Computed values

At the HSE06 on r2SCAN geometries level, an O atom (bonded to 3 In and 1 Ga; to 2 In and 1 Ga without the defect; 2.93 Å from the defect) at an O vacancy holding one H (charge -1; as H on metal; the missing O was bonded to 3 In and 1 Ga; nearest metals In at 1.7 Å, Ga at 2.2 Å, In at 2.2 Å, Ga at 2.5 Å and Ga at 3.5 Å) in a-In-Ga-O (cation ratio In:Ga = 2:1) (remark: such values missed their lab check; a learned potential made the glass; metals trap two of the electrons, and in HSE06 such forms are almost never as stable as charge +1) shows a C_Q(¹⁷O) of 4.14 MHz.
At the DD-r2SCAN level, a Co-for-Al substitution (CoAl) in wurtzite aluminum nitride [#186] (ground-state configuration in each charge state) (remark: not checked against measurements) shows a ΔV_rel (q = +1, EF = EV) of 1.2 Å³, a defect relaxation volume in charge state +1 at EF = E_CBM of 8.2 Å³, a linear strain dependence of the formation energy under in-plane biaxial tension on (001), defect charge +1, Fermi level pinned at the valence band edge of 77 meV/% and a ∂E_form/∂ε for [100] uniaxial loading with free lateral relaxation, tensile strain positive, charge +1, Fermi energy at the VBM of 28 meV/%.
At the rev-vdW-DF2 level, In on Mo's site in free-standing monolayer 2H-MoS2 (remark: a lower bound, as the guest's own compounds aren't counted; not checked against measurements) shows an uncharged-defect formation energy (Mo-rich, μ_In from solid In) of 5.48 eV and an uncharged-defect formation energy (S-rich, μ_In from solid In) of 2.81 eV.
At the PBE0-D3(BJ) level, the gas-phase reaction GeCl2(NH2Me) → GeCl2 + MeNH2 shows a r(Ge-N), leaving ligand, reactant geometry of 2.154 Å, a total WMBO to the leaving ligand of 0.51, a relaxed bond stiffness (inverse compliance) of the bond being cleaved of 90 N/m, a Σq_Bader over the atoms of the leaving ligand, reactant state of 0.15 e and a vertical electronic dissociation energy (unrelaxed fragments) of 123 kJ/mol.
At the HISS level, an O vacancy with added 2 H near the interface of nitrided SiO2 on the polar faces of 4H-SiC (0.9 Å into the amorphous SiO2 from interface 1, the Si face, (0001), of 4H-SiC against nitrided SiO2) (remark: one site in one model; a metastable level in HSE06; the same calculation in HSE06 missed its lab check) shows a (+2/+1) charge transition level above the VBM of 4H-SiC of 1.84 eV and a (+1/0) charge transition level above the VBM of 4H-SiC of 0.07 eV.
According to r2SCAN+rVV10, a 6-atom Cu cluster on W(110), with half a layer of O in threefold hollows (2×1) (lowest form found, unreacted with the surface) (remark: this method missed its lab check; a larger cell may hold a lower, longer shape; rests on an intact structure that is metastable against reacting with the surface) has an energy released per atom when isolated adatoms aggregate into the cluster (positive if exothermic) of 0.14 eV, a ΔE for detaching one adatom to infinite separation on the surface of 0.10 eV, an energy per atom relative to the bulk metal of 0.81 eV, an average binding energy per atom of the supported cluster, free-atom reference (positive = bound) of 3.33 eV, an energy cost of dividing into two surface-bound clusters with 4 and 2 atoms of -0.20 eV and an energy cost of dividing into two surface-bound clusters with 3 and 3 atoms of -0.69 eV.
According to transition-state theory on optB88-vdW//r2SCAN+rVV10, the reaction O-H* + Hf(MeCp)2Me2 → O-Hf(MeCp)Me2* + MeCpH (Hf(MeCp)2Me2 = dimethylbis(methylcyclopentadienyl)hafnium) on β-Si3N4(0001) with mixed OH/NH termination (6.0 and 6.0 groups per nm², respectively) (in-plane cell area 1.50 nm², pressure of the gas 10 Pa) (remark: r2SCAN+rVV10 missed its lab check on sticking probabilities; a lower path may exist; the slab has a lower form; with estimated vibrations) has a log10 of the rate constant from the adsorbed state in s⁻¹ at 250 °C of -2.2.
According to r2SCAN+rVV10, an isolated aluminum adatom at a B step on Al(111) has an adsorption energy difference between the foot of the step and the terrace (step minus terrace, negative if the step is favored) of -0.714 eV.
At the rev-vdW-DF2//r2SCAN+rVV10 level, the reaction O-H* + HfCp2Me2 → O-Hf(C5H5)2Me* + CH4 (HfCp2Me2 = bis(cyclopentadienyl)dimethylhafnium) at a full inhibitor layer of trimethoxy(propyl)silane (bound by Si(nPr)(OMe)3 + H* → SiC5H13O2* + CH4O; 2.5 per nm²) on amorphous HfO2 with 6.7 OH/nm² (1.19 nm² of surface per supercell) (remark: not checked against measurements; from a constrained structure, not a true saddle; one patch of a glass that a learned potential made) shows an apparent activation energy relative to the separated reactants of 3.35 eV, an activation energy Ea referenced to the adsorbed state of 3.96 eV and an ETS(inhibited) − ETS(uninhibited), each at its best site of 3.63 eV.
According to HSE06 on r2SCAN geometries, an O atom (bonded to 1 In, 1 Ga and 1 Zn; 2.33 Å from the defect) at interstitial H (charge +1; as a hydroxyl; nearest metals Ga at 2.3 Å, Ga at 2.5 Å, In at 3.2 Å, Ga at 3.4 Å and In at 3.5 Å) in amorphous InGaZnO4 generated with a cooling rate of 270 K/ps (remark: such values missed their lab check; a learned potential made the glass; includes a lasting rearrangement of the glass) has a C_Q(¹⁷O) of -3.97 MHz.
At the r2SCAN+rVV10 level, a surface Co atom (bonded to 7 Si, and to N of the adsorbate; 0.6 Å below the adsorbate-free surface's top heavy atom) beside intact adsorbed N2O on CoSi2(111) (bare, Si-Co-Si termination) (at a coverage of 0.91/nm²) (remark: at best metastable, as a reacted form is lower) shows a distance from Co to its nearest bonded Si neighbour of 2.28 Å, a longest Co-Si bond distance of 2.38 Å and a Co–N(ads) bond length of 1.88 Å.
At the HSE level, free-standing single layer of InSe with one In atom missing (remark: such sites, shapes and spins missed their lab check) shows a spin magnetic moment per supercell, charge state +2 of 1 Bohr magnetons, a spin magnetic moment per supercell, charge state +1 of 0.0 Bohr magnetons, a spin magnetic moment per supercell, charge state 0 of 1 Bohr magnetons and a spin magnetic moment per supercell, charge state -1 of 0.0 Bohr magnetons.
According to r2SCAN-D4/SMD//B3LYP-D4 with no outer waters, [Al(C2O4)(H2O)4]^+ + C2O4^2- = [Al(C2O4)2(H2O)2]^- + 2 H2O (aqueous) (ligand, in any protonation state: oxalate) (remark: the same calculation in ωB97M-V/SMD missed its lab check; the method's mean absolute error on like measurements is 8.8 log units) has a lg K for complex formation at 25 °C of 19.9.
According to rev-vdW-DF2, RuC [P-6m2] (remark: not checked against measurements; has imaginary modes) has an enthalpy of formation of 0.58 eV atom⁻¹.
At the GGA-PBEsol level, S_i at the 1/2⟨110⟩ 60° dislocation in copper (Cu) [#225] (slip vector 1/2⟨110⟩ on (111), line sense along ⟨110⟩, one defect per 7.6 Å of dislocation length) shows a shortest interatomic distance to S in the bulk crystal of 2.07 Å and a Löwdin charge of S in the bulk of -0.63 e.
According to optB88-vdW//rev-vdW-DF2, L10 PdZn [#123] (remark: not checked against measurements; counts from a falsely ferromagnetic state of an element) has a harmonic formation free energy at 200 °C of -0.544 eV atom⁻¹, a harmonic formation free energy at 300 °C of -0.541 eV atom⁻¹ and a harmonic formation free energy at 400 °C of -0.537 eV atom⁻¹.